Computed values

With LAK, we obtain for fcc Ir (space group No. 225) a DOS within ~0.2 eV of EF of 0.896 states/eV per atom and an average band velocity magnitude at EF of 8.050 10⁵ m/s.

Calculations on SnP (space group No. 107) (-2% biaxial strain in the (001) plane) with PBEsol+D3(BJ) yield a DOS within ~0.2 eV of EF of 0.239 states/eV per atom and an average band velocity magnitude at EF of 13.74 10⁵ m/s.

With DFT-PBEsol, we obtain for NiTi2 (space group Fm-3m) a DOS within ~0.2 eV of EF of 1.770 states/eV per atom and an average band velocity magnitude at EF of 2.032 10⁵ m/s.

Calculations on AgCu2Al (space group No. 166) (at 16 GPa) with DFT-r2SCAN yield a DOS within ~0.2 eV of EF of 0.247 states/eV per atom.

Calculations on GaAlNP (space group Pmm2) (+1% biaxial strain in the (001) plane) with DFT-PBE (remark: doubtful) yield a DOS within ~0.2 eV of EF of 0.027 states/eV per atom.

With DFT (LDA), we obtain for Heusler LiIrGa2 a DOS within ~0.2 eV of EF of 0.380 states/eV per atom, an average band velocity magnitude at EF of 8.262 10⁵ m/s, an isotropic shear modulus μ (Hill approximation) of 43.38 GPa, an aggregate Young's modulus Y (VRH) of 118.7 GPa, an elastic stiffness coefficient c11 of 167.7 GPa and an elastic stiffness coefficient c12 of 141.4 GPa.

With optB88-vdW, we obtain for TaTiW2 (space group No. 47) a DOS within ~0.2 eV of EF of 1.266 states/eV per atom and an average band velocity magnitude at EF of 4.386 10⁵ m/s.

With revPBE, we obtain for NbWCN (space group No. 31) a DOS within ~0.2 eV of EF of 0.126 states/eV per atom.

With rev-vdW-DF2, we obtain for TaWN2 (space group No. 25) (+1.5% biaxial strain in the (100) plane) a DOS within ~0.2 eV of EF of 0.410 states/eV per atom, an average band velocity magnitude at EF of 4.867 10⁵ m/s, an energy relative to the unstrained structure of 10.71 meV atom⁻¹ and a mean in-plane stress σ∥ (positive = tensile) of 10.43 GPa.

Calculations on Pd5RuGe3 (space group No. 38) with r2SCAN+rVV10 yield a DOS within ~0.2 eV of EF of 0.493 states/eV per atom.

Calculations on ScTe (space group Fm-3m) with DFT-PBE yield a DOS within ~0.2 eV of EF of 0.795 states/eV per atom and an average band velocity magnitude at EF of 5.358 10⁵ m/s.

Calculations on Cu3Au-type TaIr3 (+0.75% biaxial strain in the (001) plane) with WC yield a DOS within ~0.2 eV of EF of 0.373 states/eV per atom and an average band velocity magnitude at EF of 6.007 10⁵ m/s.

Calculations on ordered Ta0.5Nb0.5C (space group No. 187) with LAK yield a DOS within ~0.2 eV of EF of 0.207 states/eV per atom.

With r2SCAN+D3(BJ), we obtain for Si4C (space group No. 8) (+1% biaxial strain in the (0001) plane, other dimensions held) a DOS within ~0.2 eV of EF of 0.079 states/eV per atom.

Calculations on PtCoCuAl (space group No. 99) (on the lattice of TiCoCuAl) with DFT-PBE yield a DOS within ~0.2 eV of EF of 0.841 states/eV per atom, an average band velocity magnitude at EF of 2.753 10⁵ m/s, a spin polarisation near the Fermi level of -50.62 %, a highest spin moment of any atom of 1.055 μ_B, a direction-averaged Drude plasma frequency of 4.744 eV and a free-carrier plasma energy in the ab plane of 4.830 eV.

Calculations on ordered Zr1.5Ti1.5InC (space group No. 115) with DFT-PBE yield a DOS within ~0.2 eV of EF of 0.664 states/eV per atom.

Calculations on CoNiSi2 (space group No. 31) (+2% biaxial strain in the (100) plane) with DFT-PBE yield a DOS within ~0.2 eV of EF of 0.385 states/eV per atom, an energy relative to the unstrained structure of 3.627 meV atom⁻¹ and a mean in-plane stress σ∥ (positive = tensile) of 2.607 GPa.

With DFT-PBEsol, we obtain for Hg3Sb2 (space group No. 224) (on the lattice of Cd3Sb2) (remark: doubtful) a DOS within ~0.2 eV of EF of 0.430 states/eV per atom.

Calculations on CoSbO4 (space group No. 119) (-1.6% biaxial strain in the (100) plane) with DFT-PBEsol yield a DOS within ~0.2 eV of EF of 0.354 states/eV per atom, a spin polarisation near the Fermi level of -54.05 %, an energy relative to the unstrained structure of 6.344 meV atom⁻¹ and a mean in-plane stress σ∥ (positive = tensile) of -5.474 GPa.

With DFT-PBEsol, we obtain for tetragonal WSi2 (space group I4/mmm) (-1.5% biaxial strain in the (100) plane, other dimensions held) a DOS within ~0.2 eV of EF of 0.081 states/eV per atom, an energy relative to the unstrained structure of 12.22 meV atom⁻¹ and a mean in-plane stress σ∥ (positive = tensile) of -9.759 GPa.

With SCAN, we obtain for ordered Zr0.5Ti0.5N (space group No. 166) a DOS within ~0.2 eV of EF of 0.390 states/eV per atom and an average band velocity magnitude at EF of 6.866 10⁵ m/s.

Calculations on W2IrPt (space group No. 25) with revTPSS yield a DOS within ~0.2 eV of EF of 0.464 states/eV per atom and an average band velocity magnitude at EF of 5.502 10⁵ m/s.

With DFT (LDA), we obtain for ordered SnSi1.5Ge0.5C2 (space group No. 8) a DOS within ~0.2 eV of EF of 0.107 states/eV per atom.

With DFT (LDA), we obtain for Ta2W2CN3 (space group No. 123) (at 8 GPa) a DOS within ~0.2 eV of EF of 0.533 states/eV per atom.